Simulation summary

compound; case; theory; remark; result
gaseous FeH2(CO)⁺; quartet, rearranged, cation of: carbonyldihydridoiron; ωB97X-D3(BJ); -; "zero-point energy 0.587 eV; lowest harmonic wavenumber 20 cm-1; highest harmonic wavenumber 3861 cm-1"
gaseous SiCl2Br2⁺; doublet, cation of: dibromodichlorosilane; ωB97X-D3(BJ); -; "zero-point energy 0.173 eV; lowest harmonic wavenumber 96 cm-1; highest harmonic wavenumber 724 cm-1"
gaseous Ru(NMe2)⁺; quintet, cation of: (dimethylamido)ruthenium; ωB97X-D3(BJ); a ground state's spin is unsure; zero-point energy 2.194 eV
gaseous HOCO⁻; singlet, anion of: hydroxyformyl radical; ωB97X-D3(BJ); -; zero-point energy 0.521 eV
gaseous BClI⁻; singlet, anion of: chloroiodoboron; ωB97X-D3(BJ); -; zero-point energy 0.067 eV
gaseous SOCl2⁻; doublet, anion of: thionyl chloride; ωB97X-D3(BJ); -; zero-point energy 0.139 eV
gaseous PF4⁺; singlet, cation of: phosphorus tetrafluoride; ωB97X-D3(BJ); -; "zero-point energy 0.398 eV; lowest harmonic wavenumber 314 cm-1; highest harmonic wavenumber 1180 cm-1"
gaseous GeCl(NH2)2⁻; singlet, anion of: diamidochlorogermanium; ωB97X-D3(BJ); -; "zero-point energy 1.408 eV; lowest harmonic wavenumber 123 cm-1; highest harmonic wavenumber 3597 cm-1"
gaseous Fe(OH)2; name: dihydroxoiron; ωB97X-D3(BJ); -; "zero-point energy 0.665 eV; lowest harmonic wavenumber 135 cm-1; highest harmonic wavenumber 3969 cm-1"
gaseous LaCl3(AsH3); name: (arsine)trichlorolanthanum; ωB97X-D3(BJ); -; "zero-point energy 0.748 eV; highest harmonic wavenumber 2353 cm-1"
gaseous Mo(NtBu)H2⁻; quartet, anion of: (tert-butylimido)dihydridomolybdenum; ωB97X-D3(BJ); -; zero-point energy 3.687 eV
gaseous HfCp2(OH)2⁺; doublet, cation of: bis(cyclopentadienyl)dihydroxohafnium; ωB97X-D3(BJ); -; zero-point energy 5.271 eV
gaseous Mo(NtBu)2(NH2)2; name: diamidobis(tert-butylimido)molybdenum; ωB97X-D3(BJ); -; zero-point energy 8.325 eV
gaseous Hf(NMe2)3(NEtMe); name: tris(dimethylamido)(ethylmethylamido)hafnium; ωB97X-D3(BJ); -; zero-point energy 9.680 eV
gaseous ZnMe(OSiH3); name: methyl(siloxo)zinc; ωB97X-D3(BJ); -; zero-point energy 1.773 eV
gaseous Ir(Me-amd)(C2H4)⁺; doublet, cation of: (N,N'-dimethylacetamidinato)(ethylene)iridium; ωB97X-D3(BJ); -; zero-point energy 5.088 eV
gaseous [(InF3)2]⁻; doublet, rearranged, anion of: indium trifluoride dimer; ωB97X-D3(BJ); -; "zero-point energy 0.304 eV; lowest harmonic wavenumber 22 cm-1; highest harmonic wavenumber 566 cm-1"
gaseous C2H5Br⁺; doublet, cation of: bromoethane; ωB97X-D3(BJ); -; "zero-point energy 1.773 eV; lowest harmonic wavenumber 199 cm-1; highest harmonic wavenumber 3211 cm-1"
gaseous LuCl3; name: lutetium trichloride; ωB97X-D3(BJ); -; zero-point energy 0.079 eV
gaseous VO2⁻; triplet, anion of: vanadium dioxide; ωB97X-D3(BJ); -; zero-point energy 0.137 eV
gaseous AlF3(py)⁺; doublet, cation of: trifluoro(pyridine)aluminium; ωB97X-D3(BJ); -; zero-point energy 2.642 eV
gaseous EtSH⁺; doublet, cation of: ethanethiol; ωB97X-D3(BJ); -; zero-point energy 2.016 eV
gaseous ZnMe(CF3); name: methyl(trifluoromethyl)zinc; ωB97X-D3(BJ); -; zero-point energy 1.334 eV
gaseous SbMe⁻; doublet, anion of: methylantimony; ωB97X-D3(BJ); -; "zero-point energy 0.929 eV; lowest harmonic wavenumber 460 cm-1; highest harmonic wavenumber 3111 cm-1"
gaseous W(tBu)F5⁺; doublet, in loosely held pieces, cation of: (tert-butyl)pentafluorotungsten; ωB97X-D3(BJ); -; zero-point energy 3.551 eV
gaseous HNO3; name: nitric acid; ωB97X-D3(BJ); -; "zero-point energy 0.739 eV; lowest harmonic wavenumber 500 cm-1; highest harmonic wavenumber 3768 cm-1"
gaseous C2F4; name: tetrafluoroethylene; ωB97X-D3(BJ); -; "zero-point energy 0.597 eV; lowest harmonic wavenumber 201 cm-1; highest harmonic wavenumber 1955 cm-1"
gaseous Pt(CO)2(NCMe)⁺; doublet, cation of: (acetonitrile)dicarbonylplatinum; ωB97X-D3(BJ); -; zero-point energy 1.719 eV
gaseous As2⁺; doublet, cation of: diarsenic; ωB97X-D3(BJ); -; "zero-point energy 0.027 eV; harmonic wavenumber 442 cm-1"
gaseous VI4⁺; singlet, cation of: vanadium tetraiodide; ωB97X-D3(BJ); -; "zero-point energy 0.108 eV; lowest harmonic wavenumber 64 cm-1; highest harmonic wavenumber 393 cm-1"
gaseous V(OH)3; name: trihydroxovanadium; ωB97X-D3(BJ); -; "zero-point energy 1.039 eV; lowest harmonic wavenumber 110 cm-1; highest harmonic wavenumber 3962 cm-1"
gaseous Ni(CO)2(OH2)⁺; doublet, cation of: aquadicarbonylnickel; ωB97X-D3(BJ); -; "zero-point energy 1.084 eV; lowest harmonic wavenumber 42 cm-1; highest harmonic wavenumber 3892 cm-1"